crystal & case & functional & remark & shortest bond from adsorbate O to surface Ga [Å] & shortest hydrogen bond (O-H···F, from the adsorbate's H to the acceptor) [Å] & largest change in O-H bond length on adsorption [Å] & largest change in O-O bond length on adsorption [Å] \\
\hline
H$_{2}$O$_{2}$ on fluorinated β-phase Ga$_{2}$O$_{3}$(010) with terminal and bridging F densities of 2.9 and 8.7 nm⁻² & not dissociated, surface concentration 0.73E14 cm-2 & r2SCAN+rVV10 & the surface is metastable, as it has a lower form; a bond of the surface opens & 1.93 & 1.40 & 0.079 & -0.004 \\